{"formula": "Si", "sg": "Fd3̄m, No. 227", "case": "Cl_i at the core of the undissociated 60° dislocation, Burgers vector 1/2⟨110⟩, line along ⟨110⟩, glide plane (111), core structure: glide set, with a 5/7 ring and its core atoms paired along the line, one defect per 15.4 Å of line", "xc": "dielectric-dependent r²SCAN hybrid on r²SCAN geometries", "remark": "the same calculation in r2SCAN missed its lab check", "binding energy to the dislocation (positive if they attract, charge +1) [eV]": 2.52}
{"formula": "SiC", "sg": "F-43m", "case": "P on C's site at the C core of the 30° Shockley partial, Burgers vector 1/6⟨112⟩, line along ⟨110⟩, glide plane (111), core structure: glide set, with its core atoms paired along the line, one defect per 12.3 Å of line", "xc": "r2SCAN", "remark": "this method missed its lab check in Si", "binding energy to the dislocation (positive if they attract, charge +1) [eV]": 1.24}